HSE06 predicts that a substitutional N impurity at the O site paired with a Cu interstitial in monoclinic HfO2 (charge -1, spin 1/2, on the O site with 4 Hf at a mean 2.20 Å, about C1 symmetry, nucleus: Cu with 3 O at 1.97 to 2.24 Å, 1 N at 2.11 Å and 6 Hf at 2.63 to 2.82 Å, part of the defect and with the most spin) (remark: this charge is never the stable one) has a net spin on the atom (in its Voronoi cell) of 0.262 electrons, a net s spin on the atom (in its PAW sphere) of 0.062 electrons, a net p spin on the atom (in its PAW sphere) of 0.037 electrons and a net d spin on the atom (in its PAW sphere) of 0.007 electrons.
r²SCAN on HSE06 geometries gives a substitutional Cl impurity at the C site paired with a F interstitial in 4H-CSi (4H polytype, charge +1, spin 1/2, on the hexagonal site of C, about C1 symmetry, nucleus: Si with 4 C at 1.87 to 1.91 Å, 3.13 Å from the atom with the most spin) a net spin on the atom (in its Voronoi cell) of 0.018 electrons.